- orthorhombic Fe5Ni6Al (Immm, orthorhombic): PBEsol density of states N(E) averaged over approximately EF ± 0.4 eV 0.795 states/eV per atom, spin polarization around the Fermi energy -33.05 %, polycrystalline shear modulus in the Voigt-Reuss-Hill approximation 99.10 GPa, E_Hill 256.1 GPa, maximum spin magnetic moment on a single atom 2.661 μB, ν (Hill average) 0.292
- orthorhombic Li2MgBr4 (Cmmm, orthorhombic): r2SCAN average volume per atom 23.4 Å^3/atom
- triclinic C10H6Cl2AuI4N2 (P-1, triclinic), biaxially strained by -3% in the (001) plane: HSE06+D3(BJ) average volume per atom 17.0 Å^3/atom
- H4MnO2Cl2 (C2/m), +3% uniaxial strain along [001], other dimensions held: HSE06 (remark: not the ground state) total magnetic moment per atom 0.56 μB per atom
- tetragonal BaMoS4 (I4_1/a, tetragonal): PBEsol wavenumber of the lowest-lying optical phonon at the Brillouin zone centre (negative if imaginary) -33.67 cm^-1
- monoclinic CoMnNi4 (Pm, monoclinic), using the CoPtNi4 cell parameters: PBEsol ⟨dNN⟩ 2.480 Å, average of the 12 shortest interatomic distances from the Mn site 2.532 Å
- monoclinic MgZn2InGaO6 (Pm, monoclinic): r2SCAN average electron effective mass 0.24 mₑ
- tetragonal ordered Si0.125Ge0.875 (P-4m2, tetragonal), under uniaxial strain of +1.5% in the [001] direction: AM05 average volume per atom 22.9 Å^3/atom